{"compound": "bare anatase TiO2(101)", "system": "reaction Ti(NMe2)3* → Ti(NMe2)2* + NMe2* (further dissociation; following Ti(NMe2)4 → Ti(NMe2)3* + NMe2*; the grafted Ti is bonded to three O of the surface), cell area 1.16 nm²", "method": "r²SCAN+rVV10", "newly formed N–Ti bond distance in the final state [angstrom]": 1.95}